We ran HSE06 on r2SCAN geometries on an In atom (bonded to 5 O at 2.06 to 2.20 Å) in amorphous oxide with a metal composition of In:Ga:Zn = 5:1:3 (defect-free, quenched sample 5) (remark: such values missed their lab check, which had only other elements; a learned potential made the glass) and found that its ¹¹⁵In NMR quadrupolar coupling parameter C_Q is 317 MHz.
When CF2CCHC(CF2)OH adsorbed on Al/Cu-terminated θ-CuAl2(101) is calculated with detailed balance with unit sticking on rev-vdW-DF2 (remark: this method missed its lab check on binding energies), the log10 of the rate constant for desorption in s⁻¹ at 200 °C is -4.6, the log10 of the rate constant for desorption in s⁻¹ at 300 °C is -0.4 and the log10 of the rate constant for desorption in s⁻¹ at 400 °C is 2.5.
We ran DD-PBE0 on interstitial hydrogen in amorphous indium hafnium zinc oxide (In:Hf:Zn = 3:1:2) (145-atom sample no. 2, Fermi level at the conduction band minimum, against ½H2) (remark: a learned potential made the glass; the activation energy is too high, to judge by measurements on In-Ga-Zn oxides) and found that its formation plus migration energy for long-range diffusion, from the lowest-energy site, charge state +1 is 0.73 eV.
We ran r2SCAN+rVV10 on the reaction Si-CH3 + HBr → Si-Br + CH4 of one molecule with one Si-CH3 bond in Si27C18O45H54 model of porous organosilicate glass (SiCOH) with two methyls for every three silicon atoms (at one 1.84 Å bond picked for a low transition state, with the attacked Si bonded to 3 O and 1 C, and the leaving C to 3 H and 1 Si at angles of 111°, 111° and 111° to the bond) (remark: not checked against measurements; the glass is a bond-switching model) and found that its pre-reaction complex (PRC) formation energy from the free gas molecule and the empty glass host is -0.40 eV.
We ran r2SCAN+rVV10 on polar orthorhombic (Pca21) HfO2 with Al on 12.5% of the cation sites and W on 6.25% of the cation sites (stress-free, one quasi-random Hf26Al4W2O64 cell, uniform polarization reversal through the tetragonal structure) (remark: not checked against measurements; the tetragonal structure is distorted) and found that its energy of the switched state relative to the initial state, with the dopant sites unchanged is -14.9 meV per formula unit and its P_sp (half the switching charge along c) is 40.0 μC cm⁻².
When Li/Hf co-doped rocksalt GaN with 4.17% Li and 8.33% Hf on the cation sites (stress-free, one quasi-random Ga42Hf4Li2N48 cell) is calculated with DFT-PBEsol (remark: not checked against measurements), the a-axis lattice constant is 4.262 Å.
When the Zn_Si-F_i associate in diamond cubic silicon (in its lowest form at each charge) is calculated with DD-r2SCAN, the relaxation volume ΔV_rel of the 0 charge state is 14.8 Å³, the lowest (most negative or least positive) strain derivative of the formation energy among defect orientations, (001) biaxial tension, q = 0 is -117 meV/%, the maximum dE_f/dε over defect orientations for biaxial tensile strain in the (001) plane, charge state 0 is -113 meV/%, the strain derivative of the defect formation energy for uniaxial stress along [110] (tensile strain positive), charge state 0, minimum over defect orientations is -109 meV/% and the maximum ∂E_form/∂ε over orientations, uniaxial tension along [110] with lateral relaxation, charge state 0 is -1 meV/%.
We ran r2SCAN+rVV10 on the band of the O-H stretch of OH bonded to Hf (the 2nd highest in wavenumber of 3 such; one mode per cell) at the reacting site before the step Hf-O-H* + Hf(NMe2)4 → Hf-O-Hf(NMe2)3* + HNMe2 (earlier: HfCl4 binds at O-H and loses Cl as HCl, then H2O replaces the grafted group's Cl with OH, releasing HCl (three times)) on low-cristobalite SiO2(101) (single-silanol coverage: 4.9 nm⁻²) (1.6 nm² cell) and found that its average interatomic distance in the bonds that stretch is 0.959 Å and its Cartesian interatomic force constant along the bond is 51.2 eV/Å².
We ran rev-vdW-DF2 on CHCC* on Al/Ru-terminated RuAl(110) and found that its sum of net atomic Bader charges over the adsorbate is -1.37 e, its work function change upon adsorption at one adsorbate per 1.01 nm² is -0.04 eV and its highest adsorbate normal-mode frequency (harmonic approximation) is 2989 cm⁻¹.
We ran DFT-PBEsol on the Σ3 (11-1)/(-1-15)[1-10] asymmetric tilt grain boundary in fcc Cu (pulled along its normal at 0 K with the lateral lattice held, 39-site bicrystal 2.5 Å across at its narrowest with boundaries 14 Å apart, 450 eV cutoff) (remark: not checked against measurements; a rearranged structure's, as it gave way in part first, so it may depend much on the loading steps; usually a few % past an instability) and found that its theoretical strength σ_th (maximum normal stress in tension) is 19.4 GPa.
We ran TASK on r2SCAN geometries on Zn-site-doped ZnTe (F-43m) with 5.6×10²⁰ Li atoms per cm³ (3.12% of that sublattice) (periodic array of neutral dopants, at the undoped r2SCAN+rVV10 lattice, no spin-orbit coupling) (remark: the same calculation in HSE06 missed its lab check) and found that its theoretical E_g(doped) − E_g(undoped), taken between host-like band edges is 0.015 eV.
When the gas-phase ligand exchange Co(tmeda)Cl2 + Al(CH3)3 → Co(tmeda)(CH3)Cl + Al(CH3)2Cl (tmeda: tetramethylethylenediamine) is calculated with ωB97M-V//ωB97X-D3(BJ) (remark: not checked against measurements), the reaction enthalpy ΔH_r (298 K) is 29.8 kJ/mol, the Gibbs free energy of the products relative to the reactants at 100 °C and 1 bar is 24.3 kJ/mol, the Gibbs free energy of the products relative to the reactants at 200 °C and 1 bar is 22.4 kJ/mol, the Gibbs free energy of the products relative to the reactants at 300 °C and 1 bar is 20.4 kJ/mol and the Gibbs free energy of the products relative to the reactants at 400 °C and 1 bar is 18.3 kJ/mol.
When an O atom (bonded to 3 In; 3.55 Å from the defect) at interstitial H (charge -1; as a hydroxyl; nearest metals Zn at 2.4 Å, Ga at 2.4 Å, Ga at 2.5 Å, Ga at 2.7 Å and In at 2.9 Å) in amorphous In-Ga-Zn oxide (In:Ga:Zn = 3:2:1) is calculated with DFT-r2SCAN (remark: not checked against measurements; a learned potential made the glass; metals trap two of the electrons, and in HSE06 such forms are almost never as stable as charge +1; includes a lasting rearrangement of the glass; without the cell's charged background, about 0.2 eV higher per unit of positive charge; with the core hole its sign may differ), the initial-state chemical shift of the O 1s binding energy from its mean in the defect-free film is -0.20 eV and the initial-state O 1s core-level binding energy shift relative to the same atom in the defect-free structure is 0.24 eV.
We ran transition-state theory on r2SCAN+rVV10 on one H2 molecule in As2Se3 with an amorphous structure (remark: not checked against measurements; a learned potential made the glass; uncertain by an order of magnitude or more; a real film may be far more permeable; in some cells a lower path may be missing, or the top is approximate, as no saddle converged) and found that its base-10 logarithm of the dilute-gas permeability P in mol/(m s Pa) at 25 °C, median across 5 cells is -22.8, its base-10 logarithm of the dilute-gas permeability P in mol/(m s Pa) at 200 °C, median across 5 cells is -19.0 and its base-10 logarithm of the dilute-gas permeability P in mol/(m s Pa) at 400 °C, median across 5 cells is -17.1.
When an O atom (bonded to 2 In and 2 Zn; to 2 In and 3 Zn without the defect; 3.30 Å from the defect) at an O vacancy (charge 0; the missing O was bonded to 1 In and 3 Zn; nearest metals Zn at 1.7 Å, In at 2.4 Å, Zn at 2.4 Å, Zn at 2.7 Å and Zn at 3.0 Å) in amorphous oxide of In and Zn in the atomic ratio 1:2 is calculated with DFT-r2SCAN (remark: such values missed their lab check; a learned potential made the glass), the ¹⁷O C_Q is 1.80 MHz and the EFG asymmetry parameter η is 0.63.
When the F_O-Ti_Hf associate in ferroelectric orthorhombic hafnium oxide (charge +2, spin 1/2, on the O site with 3 Hf at a mean 2.10 Å, about C1 symmetry, nucleus: O with 1 Ti at 1.88 Å and 2 Hf at 2.26 to 2.51 Å, 2.23 Å from the atom with the most spin) is calculated with r2SCAN on HSE06 geometries (remark: the electron may be partly the host's own), the ¹⁷O quadrupole coupling constant is -5.19 MHz and the Voronoi spin population of the atom is 0.383 electrons.